We ran ωB97M-V//r2SCAN+rVV10 on the reaction Ga(CH3)3(g) → Ga(CH3)2* + CH3* (dissociative adsorption; Ga(CH3)2 goes to the As atom and CH3 to the In atom) at two bonded surface atoms (bare In and bare As) on clean GaAs(110) (1.35 nm² cell) (remark: not checked against measurements; the adsorbed state is at another site) and found that its adsorption energy before reaction (negative if bound) is -0.96 eV.

We ran HSE06 on Nb on Zr's site next to interstitial H in monoclinic ZrO2 in P21/c (charge -1, spin 1/2, about C1 symmetry, nucleus: Nb with 1 H at 1.77 Å and 7 O at 2.08 to 2.34 Å, part of the defect and with the most spin) (remark: not checked against measurements) and found that its quadrupole coupling eQVzz/h of ⁹³Nb is -48.4 MHz and its field-gradient asymmetry η is 0.79.

When the band of the O-H stretch of weakly hydrogen-bonded OH bonded to Si (mixed with the O-H stretch of OH bonded to Si; the higher in wavenumber of 2 such; one mode per cell) at the reacting site after the step O-SiMe3* + AlMe3 → O-AlMe2* + SiMe4 (earlier: SiMe3(NMe2) binds at O-H and loses NMe2 as HNMe2) on α-cristobalite SiO2(101) surface with 4.9 single silanol groups per nm² (1.6 nm² per periodic cell) is calculated with PBEsol (remark: the product may have lower forms), the mean length of the stretching bonds is 0.977 Å.

When the reactant complex of the gas-phase ligand exchange Cu(P(CH3)3)(acac) + SiH2Cl2 → Cu(P(CH3)3)Cl + SiH2ClOC(CH3)(CHC(CH3)(O)) (singlet; acac: acetylacetonate) is calculated with r2SCAN-D4//ωB97X-D3(BJ) (remark: not checked against measurements), the enthalpy at 298 K relative to the separated reactants is -25.4 kJ/mol.